Calculated properties

Compound & Symmetry & System & Functional & Calculated band gap [eV] \\
\hline
intermetallic Cu₄Al & - & (110)-oriented film, thickness ≈ 12 Å, indexed as {210} in the underlying cubic cell, Ir substituted for the outermost Cu & HISS & 0.00 \\
strontium nickel germanide (Sr₂NiGe) & R3m, no. 160 & (112̄0) slab, 10.5 Å thick film & TM & 0.00 \\
intermetallic Ni₄Cu₃Zn & I4/mmm, no. 139 & - & hybrid DFT (HSE06) & 0.00 \\
Cd4ZnSTe4 & Imm2 & - & vdW-DF & 0.86 \\
intermetallic FeCoPtNi (100) surface & I4̄m2, no. 119 & 5.5 Å thick film & hybrid DFT (HSE06) & 0.00 \\
calcium tantalum nitride (CaTaN₂) & R3̄m, no. 166 & (112̄0) slab, 9.4 Å thick film & HISS+SOC & 0.00 \\
Pb₃S₂Te₃Zn₂ & Cm, no. 8 & - & hybrid DFT (HSE06) & 1.34 \\
potassium sulfide (K₂S₃) & Cmc2₁, no. 36 & (100) slab, 7.2 Å thick film & hybrid DFT (HSE06) & 2.82 \\
indium gallium telluride (In₄GaTe₅) & Immm, no. 71 & (010) slab, 6.1 Å thick film & hybrid DFT (HSE06) & 0.00 \\
lanthanum ruthenium cobalt boride (LaRuCoB₂) & I4̄m2, no. 119 & (100) slab, 5.6 Å thick film & BEEF-vdW & 0.00 \\
cesium copper manganese chloride (Cs₂CuMnCl₆) & I4/mmm, no. 139 & (100) slab, 7.2 Å thick film & HISS & 0.69 \\
scandium gallium aluminum oxide (ScGa₂AlO₆) & C2/c, no. 15 & - & DFT-LDA & 3.06 \\